Simulation summary

crystal & space group & method & result \\
\hline
Ba$_{2}$MnSbO$_{6}$ & No. 139 & r2SCAN+U & number of electrons in occupied 5p states per Sb atom 1.1; centroid of the occupied Sb 5p PDOS (E$_{VBM}$ = 0) -5.22 eV; number of electrons in occupied 2p states per O atom 5.2; centroid of the occupied O 2p PDOS (E$_{VBM}$ = 0) -2.56 eV \\
hafnium monosulfide & No. 109 & DFT-r2SCAN & number of electrons in occupied 5d states per Hf atom 3.2; number of electrons in occupied 3p states per S atom 4.4; centroid of the occupied S 3p PDOS (E$_{VBM}$ = 0) -6.03 eV \\
Y$_{2}$Pd$_{3}$ZnSn$_{4}$ & No. 115 & DFT-r2SCAN & number of electrons in occupied 5s states per Sn atom 1.4; centre of gravity of the occupied Sn 5s states with respect to the Fermi energy -7.94 eV; number of electrons in occupied 5p states per Sn atom 3.0; centre of gravity of the occupied Sn 5p states with respect to the Fermi energy -3.15 eV \\
LaCoC$_{2}$ & No. 76 & DFT-r2SCAN & number of electrons in occupied 2p states per C atom 3.2; centre of gravity of the occupied C 2p states with respect to the Fermi energy -4.98 eV \\
CrCmPoO6 & P-31c & DFT-r2SCAN & number of electrons in occupied 6p states per Po atom 1.4; centroid of the occupied Po 6p PDOS (E$_{VBM}$ = 0) -5.92 eV; number of electrons in occupied 2p states per O atom 4.9; centroid of the occupied O 2p PDOS (E$_{VBM}$ = 0) -3.47 eV \\
CoNi9Pt2 & P4/mmm & DFT-r2SCAN & number of electrons in occupied 3d states per Co atom 7.7; centre of gravity of the occupied Co 3d states with respect to the Fermi energy -3.20 eV; number of electrons in occupied 3d states per Ni atom 8.8; centre of gravity of the occupied Ni 3d states with respect to the Fermi energy -2.31 eV; number of electrons in occupied 5d states per Pt atom 9.1; centre of gravity of the occupied Pt 5d states with respect to the Fermi energy -3.99 eV \\
ScCo2Sn2 & Pmmn & DFT-r2SCAN & number of electrons in occupied 5p states per Sn atom 2.9; centre of gravity of the occupied Sn 5p states with respect to the Fermi energy -3.28 eV \\
La$_{2}$Ru$_{3}$Ge & No. 166 & DFT-r2SCAN & number of electrons in occupied 4s states per Ge atom 1.3; centre of gravity of the occupied Ge 4s states with respect to the Fermi energy -9.27 eV; number of electrons in occupied 4p states per Ge atom 2.7; centre of gravity of the occupied Ge 4p states with respect to the Fermi energy -3.37 eV \\
Co2AgZn3 & Cmmm & DFT-r2SCAN & number of electrons in occupied 3d states per Co atom 7.9; centre of gravity of the occupied Co 3d states with respect to the Fermi energy -2.25 eV; number of electrons in occupied 4d states per Ag atom 9.8; centre of gravity of the occupied Ag 4d states with respect to the Fermi energy -5.67 eV; number of electrons in occupied 3d states per Zn atom 10; centre of gravity of the occupied Zn 3d states with respect to the Fermi energy -7.63 eV \\
Ca$_{2}$Ag$_{3}$AlSn$_{4}$ & No. 115 & DFT-r2SCAN & number of electrons in occupied 5p states per Sn atom 3.3; centre of gravity of the occupied Sn 5p states with respect to the Fermi energy -2.93 eV \\
BaSr$_{2}$Al$_{2}$ & No. 36 & r2SCAN+rVV10 & number of electrons in occupied 5p states per Ba atom 6.0; centre of gravity of the occupied Ba 5p states with respect to the Fermi energy -14.23 eV; number of electrons in occupied 3p states per Al atom 3.0; centre of gravity of the occupied Al 3p states with respect to the Fermi energy -1.35 eV \\
KNaCl$_{2}$ & No. 166 & r2SCAN+rVV10 & number of electrons in occupied 3p states per K atom 6.0; centroid of the occupied K 3p PDOS (E$_{VBM}$ = 0) -10.91 eV; number of electrons in occupied 3p states per Cl atom 5.8; centroid of the occupied Cl 3p PDOS (E$_{VBM}$ = 0) -0.63 eV \\
SrIr$_{2}$Sn$_{2}$ & No. 139 & DFT-r2SCAN & number of electrons in occupied 5d states per Ir atom 8.2; centre of gravity of the occupied Ir 5d states with respect to the Fermi energy -2.85 eV; number of electrons in occupied 5s states per Sn atom 1.4; centre of gravity of the occupied Sn 5s states with respect to the Fermi energy -8.06 eV; number of electrons in occupied 5p states per Sn atom 2.8; centre of gravity of the occupied Sn 5p states with respect to the Fermi energy -3.67 eV \\
K$_{2}$Na$_{2}$Sb$_{2}$F$_{10}$·3H$_{2}$O & No. 63 & DFT-r2SCAN & number of electrons in occupied 3p states per K atom 6.0; centroid of the occupied K 3p PDOS (E$_{VBM}$ = 0) -11.16 eV; number of electrons in occupied 5s states per Sb atom 1.6; centroid of the occupied Sb 5s PDOS (E$_{VBM}$ = 0) -5.25 eV; number of electrons in occupied 5p states per Sb atom 1.2; centroid of the occupied Sb 5p PDOS (E$_{VBM}$ = 0) -3.85 eV \\
LaMnC & No. 2 & DFT-r2SCAN & number of electrons in occupied 2p states per C atom 3.3; centre of gravity of the occupied C 2p states with respect to the Fermi energy -3.51 eV \\
Zr$_{2}$Ir$_{2}$BiSb & No. 6 & DFT-r2SCAN & number of electrons in occupied 6p states per Bi atom 3.5; centroid of the occupied Bi 6p PDOS (E$_{VBM}$ = 0) -3.35 eV; number of electrons in occupied 5s states per Sb atom 1.5; centroid of the occupied Sb 5s PDOS (E$_{VBM}$ = 0) -10.07 eV; number of electrons in occupied 5p states per Sb atom 3.5; centroid of the occupied Sb 5p PDOS (E$_{VBM}$ = 0) -3.55 eV \\
Ta4W3 & Cm & DFT-r2SCAN & number of electrons in occupied 5d states per Ta atom 4.0; centre of gravity of the occupied Ta 5d states with respect to the Fermi energy -2.02 eV; number of electrons in occupied 5d states per W atom 5.0; centre of gravity of the occupied W 5d states with respect to the Fermi energy -2.21 eV \\
ZrNi$_{15}$In$_{4}$ & No. 123 & DFT-r2SCAN & number of electrons in occupied 4d states per Zr atom 3.3; centre of gravity of the occupied Zr 4d states with respect to the Fermi energy -2.97 eV; number of electrons in occupied 3d states per Ni atom 8.9; centre of gravity of the occupied Ni 3d states with respect to the Fermi energy -1.76 eV; number of electrons in occupied 5s states per In atom 1.3; centre of gravity of the occupied In 5s states with respect to the Fermi energy -6.65 eV \\
BaHgO2 & R-3m & DFT-r2SCAN & number of electrons in occupied 5p states per Ba atom 5.9; centroid of the occupied Ba 5p PDOS (E$_{VBM}$ = 0) -10.40 eV; number of electrons in occupied 5d states per Hg atom 9.6; centroid of the occupied Hg 5d PDOS (E$_{VBM}$ = 0) -6.11 eV; number of electrons in occupied 2p states per O atom 5.3; centroid of the occupied O 2p PDOS (E$_{VBM}$ = 0) -1.41 eV \\
RbAm(NH$_{2}$)$_{3}$ & No. 15 & DFT-r2SCAN & number of electrons in occupied 2p states per N atom 4.3; centre of gravity of the occupied N 2p states with respect to the Fermi energy -5.96 eV; number of electrons in occupied 1s states per H atom 0.4; centre of gravity of the occupied H 1s states with respect to the Fermi energy -8.77 eV \\
YMoGe & No. 62 & DFT-r2SCAN & number of electrons in occupied 4d states per Y atom 2.1; centre of gravity of the occupied Y 4d states with respect to the Fermi energy -1.93 eV; number of electrons in occupied 4d states per Mo atom 5.2; centre of gravity of the occupied Mo 4d states with respect to the Fermi energy -1.99 eV; number of electrons in occupied 4s states per Ge atom 1.3; centre of gravity of the occupied Ge 4s states with respect to the Fermi energy -8.79 eV \\
Sn$_{5}$Sb$_{4}$Se & No. 139 & r2SCAN+rVV10 & number of electrons in occupied 5s states per Sn atom 1.6; centre of gravity of the occupied Sn 5s states with respect to the Fermi energy -6.82 eV; number of electrons in occupied 5p states per Sn atom 2.2; number of electrons in occupied 5s states per Sb atom 1.6; centre of gravity of the occupied Sb 5s states with respect to the Fermi energy -9.24 eV; number of electrons in occupied 5p states per Sb atom 3.3 \\
Sr$_{6}$ScAl(BO$_{3}$)$_{6}$ & No. 148 & DFT-r2SCAN & number of electrons in occupied 3d states per Sc atom 1.1; centroid of the occupied Sc 3d PDOS (E$_{VBM}$ = 0) -2.95 eV; number of electrons in occupied 3p states per Al atom 0.7; centroid of the occupied Al 3p PDOS (E$_{VBM}$ = 0) -4.92 eV; number of electrons in occupied 2p states per B atom 1.0; centroid of the occupied B 2p PDOS (E$_{VBM}$ = 0) -4.09 eV \\
BaAgAl$_{2}$Sn & No. 107 & DFT-r2SCAN & number of electrons in occupied 5p states per Ba atom 6.0; centre of gravity of the occupied Ba 5p states with respect to the Fermi energy -13.72 eV; number of electrons in occupied 4d states per Ag atom 9.8; centre of gravity of the occupied Ag 4d states with respect to the Fermi energy -5.54 eV; number of electrons in occupied 3p states per Al atom 2.3; centre of gravity of the occupied Al 3p states with respect to the Fermi energy -3.06 eV \\